Tl₃Al₃P₃SbAs₂ in P31m, no. 157, at p = 8 GPa by B3LYP -> calculated direct gap E_g,dir 1.565 eV
Ti3AlC2 in P63/mmc by rSCAN -> DOS within ~0.4 eV of E_F 0.300 states/eV per atom
TaSi₂C₃ in P3m1, no. 156, (0001) biaxial strain, ε = -2.4% by PET-MAD-S 1.6 (machine-learned potential) -> volume per atom 11.2 A^3/atom
Mg₂Cd₂CaZnSe₆ in Cm, no. 8 by DFT-r2SCAN -> m_e* 0.18 m_0